Calculated properties

Zr5Ba4O14 (Cmmm) by diffusion Monte Carlo on cohesion (with LDA's fixed nodes) → DMC cohesive energy 6.89 eV per atom